wurtzite Al₀.₆₇Sc₀.₃₃N(0001) film sandwiched between Ti-terminated TiN(111) electrodes under short-circuit conditions, 8 cation planes thick, ordered alloy with zigzag chains of the rarer cation, rock-salt TiN strained to fit the film, single domain, with 1/3 N added for each outermost cation at its top interface, polarized away from the top interface by PBEsol on r²SCAN+rVV10 geometries (remark: not checked against measurements; the electrode is strained by up to 5.6%; an interface reacted; carriers spilled into the film in r2SCAN+rVV10, so barriers and fields reflect a pinned band edge, not the interface) => top-contact Schottky barrier for electrons minus that of the stoichiometric contact -0.98 eV